* KMnTe2 in No. 119: r2SCAN+rVV10 net spin moment 1.00 Bohr magnetons per atom
* EuCo6Ni6B6 in R-3m: r2SCAN heat of formation -0.28 eV/atom
* thallium tetrachloroaurate (TlAuCl4) in No. 15: r2SCAN ε∞ 4.49
* glaserite tripotassium sodium disulfate: r2SCAN+rVV10 (remark: without LO-TO splitting) highest phonon wavenumber at q = 0 (without LO–TO splitting) 1211 cm-1